- MnGaAl (Amm2), Mo substituting for Mn, 1 in 12: HSE06 density of states within about 0.4 eV of the Fermi level 0.327 states/eV per atom, spin polarisation near the Fermi level -10.90 %, net spin moment of the cell 34.66 μB, largest spin moment on one atom 3.765 μB
- KOsOCl4 (C2/m), sheet, 2 layers: rVV10 (remark: doubtful) spin polarisation near the Fermi level -41.03 %, largest spin moment on one atom 0.208 μB
- La4AsTe7 (P-4m2), neutral H interstitial, 24-atom cell: HSE06 density of states within about 0.4 eV of the Fermi level 0.194 states/eV per atom
- KAuSe₂ (potassium gold selenide) (P4/mbm), neutral Au vacancy, 32-atom supercell: TASK theoretical widest gap near the Fermi level 0.641 eV, theoretical gap between filled and empty levels 0.000 eV
- ordered In₀.₅Al₂.₅N₂As (R3), Zn substituting for Al (site 2 of 3), on 1 of 10 sublattice sites: r²SCAN theoretical gap between filled and empty levels 0.000 eV
- Ti-Nb-Al compound TiNbAl₆ (C2/m): PET-OMat-S (machine-learned potential) bulk modulus 115 GPa
- ordered Ta₀.₅Nb₀.₅W₂Mo₅ (P4/mmm): GGA-PBEsol longitudinal speed of sound in a polycrystal 5.985 km/s, transverse speed of sound in a polycrystal 3.248 km/s, elastic Debye temperature 431.6 K
- BaCa2MgSe4 (Cmcm), Cl substituting for Se (next to 4 Ca), 1 in 16: PET-MAD-S 1.6 (machine-learned potential) substitution energy -0.54 eV